Relaxed structures from a DFT study of the gas-phase silylation Rh(MeCp)(chd) + SiH4 → Rh(SiH3)(chd) + MeCpH; MeCpH: 1-methylcyclopentadiene, chd: 1,3-cyclohexadiene

They can include metastable forms and fragments. Learned potentials proposed many of the starting structures.

The products' complex (12 C, 19 H, 1 Rh and 1 Si atoms, singlet), relaxed in ωB97X-D3(BJ):
33
pbc="F F F"
Rh 0.22 0.399 0.007
C -1.428 -0.768 2.657
H -1.4 -0.832 3.759
H -2.343 -0.23 2.365
H -1.488 -1.794 2.264
C -0.203 -0.078 2.139
C -0.095 1.325 1.924
H -0.896 2.058 2.03
C 1.243 1.592 1.464
H 1.642 2.562 1.168
C 1.91 0.335 1.408
H 2.952 0.223 1.102
C 1.211 -0.596 2.39
H 1.534 -0.436 3.439
C 0.083 1.904 -1.512
H 0.505 2.894 -1.323
C -1.223 1.553 -1.063
H -1.851 2.262 -0.519
C -1.542 0.16 -1.209
H -2.455 -0.183 -0.71
C -1.245 -0.491 -2.553
H -2.006 -0.158 -3.28
H -1.353 -1.582 -2.466
C 0.171 -0.121 -3.027
H 0.782 -1.024 -3.164
H 0.139 0.388 -4.007
C 0.845 0.802 -2.023
H 1.912 0.986 -2.195
Si 0.669 -1.907 -0.272
H 1.336 -1.664 2.166
H 2.085 -2.3 0.024
H 0.431 -2.499 -1.62
H -0.142 -2.782 0.636

An intermediate (12 C, 19 H, 1 Rh and 1 Si atoms, singlet), relaxed in ωB97X-D3(BJ):
33
pbc="F F F"
Rh -0.597 0.028 0.145
C -1.971 -1.711 2.654
H -1.711 -0.978 3.432
H -1.972 -2.712 3.116
H -2.991 -1.492 2.309
C -0.992 -1.671 1.517
C -1.24 -2.129 0.173
H -2.208 -2.456 -0.207
C -0.025 -2.092 -0.552
H 0.106 -2.377 -1.595
C 0.985 -1.584 0.325
H 2.03 -1.411 0.072
C 0.402 -1.359 1.605
H 0.92 -1.007 2.496
C 2.057 1.521 -0.285
H 2.625 1.94 0.552
C 0.592 1.756 -0.305
H 0.273 2.639 0.255
C -0.15 1.365 -1.45
H -1.039 1.956 -1.686
C 0.577 0.851 -2.678
H -0.062 0.159 -3.248
H 0.729 1.733 -3.328
C 1.943 0.207 -2.4
H 1.811 -0.862 -2.157
H 2.553 0.224 -3.318
C 2.689 0.86 -1.266
H 3.776 0.731 -1.223
Si -1.604 1.541 1.546
H -2.003 0.559 -0.26
H -1.919 2.854 0.908
H -2.88 1.06 2.152
H -0.706 1.857 2.701
